DFT results

r²SCAN gives Zn3Al2S6 [R3, No. 146] a lattice thermal conductivity along a at 300 K by the Boltzmann equation in r2SCAN of 11.49 W/(m K), a lattice thermal conductivity along b at 300 K by the Boltzmann equation in r2SCAN of 11.49 W/(m K), a lattice thermal conductivity along c at 300 K by the Boltzmann equation in r2SCAN of 10.70 W/(m K), a free path beyond which half of the heat is carried at 300 K by the Boltzmann equation in r2SCAN of 231.9 nm, a mean lattice thermal conductivity with one isotope of each element at 300 K by the Boltzmann equation in r2SCAN of 11.47 W/(m K) and a share of the heat-carrying phonons' scattering that is by four-phonon collisions at 300 K by the Boltzmann equation in r2SCAN of 8.8 %.

a thermal average over PBEsol's bands (fitted to HSE06's, with spin-orbit coupling) predicts that defect chalcopyrite zinc aluminum telluride (carriers: holes) has a holes' conductivity mass on HSE06's bands of 0.683 mₑ.

Meep, on r2SCAN+rVV10 gives Sb3Te2 [P-3m1, No. 164] (gap: HSE06, wavelength: 193, period: 100, width: 30, height: 150) a wire-grid extinction ratio at 193 nm of 10.6 dB and a wire-grid transmittance at 193 nm of 23 %.

r²SCAN predicts that metamunirite (sodium trioxovanadate(V)) has a lattice thermal conductivity in its best direction at 300 K by the Boltzmann equation in r2SCAN of 3.93 W/(m K).